clean Rh(111), surface Rh atom (bonded to 9 Rh, and to O of the adsorbate; 0.1 Å above the adsorbate-free surface's top heavy atom; one of 6 alike) beside reacted O3 (split into O (on Rh) and O2 (on Rh)), coverage 1.01 per nm²; PBEsol ΔSCF on r2SCAN+rVV10 geometries (remark: other products may be lower); Rh 3d5/2 core-electron binding energy (CEBE) from EF on a scale anchored to one measured line: 307.05 eV; Rh 3d5/2 core-level shift with respect to the substrate line: -0.17 eV